{"compound": "MnNb3(PO4)6", "space_group": "#1", "method": "r2SCAN+U", "C24 [GPa]": 4.3, "C25 [GPa]": 2.7, "C26 [GPa]": 11.8, "C34 [GPa]": 0.3, "C35 [GPa]": 0.2, "C36 [GPa]": 0.4}
{"compound": "Ba2RhCuGa6", "space_group": "#166", "method": "r2SCAN", "C11 [GPa]": 126, "C12 [GPa]": 50.9, "C13 [GPa]": 37.6, "C33 [GPa]": 109, "C44 [GPa]": 32.8, "C14 [GPa]": -16.1}
{"compound": "CaVF7", "space_group": "#11", "method": "r2SCAN", "C44 [GPa]": 35.1, "C55 [GPa]": 25.4, "C66 [GPa]": 20.1, "C15 [GPa]": 12.1, "C25 [GPa]": -10.3, "C35 [GPa]": 23.5}
{"compound": "Ba2Ag2HfSe5", "space_group": "#12", "method": "r2SCAN+rVV10", "C46 [GPa]": -3.5}
{"compound": "TaNi9As2", "space_group": "#123", "method": "r2SCAN", "C11 [GPa]": 300, "C12 [GPa]": 169, "C13 [GPa]": 158, "C33 [GPa]": 283, "C44 [GPa]": 80.9, "C66 [GPa]": 104}
{"compound": "Y4HfIr5", "space_group": "P4/mmm", "method": "r2SCAN", "C11 [GPa]": 206, "C12 [GPa]": 116, "C13 [GPa]": 122, "C33 [GPa]": 231, "C44 [GPa]": 60.4, "C66 [GPa]": 57.0}
{"compound": "C11H14BrNO3S", "space_group": "#2", "method": "r2SCAN+rVV10", "C11 [GPa]": 15.2, "C12 [GPa]": 9.9, "C13 [GPa]": 7.3, "C22 [GPa]": 22.4, "C23 [GPa]": 3.5, "C33 [GPa]": 21.5}
{"compound": "CrMnZn", "space_group": "Imm2", "method": "r2SCAN", "C44 [GPa]": 101, "C55 [GPa]": 83.7, "C66 [GPa]": 113}
{"compound": "GeNb3O6", "space_group": "P63/mcm", "method": "r2SCAN", "C11 [GPa]": 359, "C12 [GPa]": 108, "C13 [GPa]": 30.3, "C33 [GPa]": 180, "C44 [GPa]": 17.4}
{"compound": "CaLa2SnO6", "space_group": "#146", "method": "r2SCAN", "C11 [GPa]": 238, "C12 [GPa]": 116, "C13 [GPa]": 71.5, "C33 [GPa]": 92.5, "C44 [GPa]": 60.3, "C14 [GPa]": -3.7}
{"compound": "Ba2Nb3WO12", "space_group": "R-3m", "method": "r2SCAN+U", "C11 [GPa]": 211, "C12 [GPa]": 48.6, "C13 [GPa]": 45.0, "C33 [GPa]": 174, "C44 [GPa]": 66.4, "C14 [GPa]": 5.2}
{"compound": "LiIn(IO3)4", "space_group": "#2", "method": "r2SCAN+rVV10", "C45 [GPa]": 1.4, "C46 [GPa]": 0.4, "C56 [GPa]": 10.4}